DFT results

- single Ta atom on freestanding pristine monolayer 1T-PtS2: rev-vdW-DF2 on r2SCAN+rVV10 geometries (remark: the same calculation in r2SCAN+rVV10 missed its lab check; may not be converged; at its deepest site the atom has taken the place of one Pt, which it pushed off) binding strength at the deepest site, measured from the isolated atom (positive if bound) 7.90 eV
- 3C-SiC (F-43m), vacancy of C next to interstitial H, 3C polytype, charge 0, C2v symmetry, local vibrational mode: the highest of 2, an asymmetric Si-H-Si stretch: RPBE at r2SCAN's lattice (remark: rough, as the stretch pulls hard on its neighbours) harm. freq. 1379 1/cm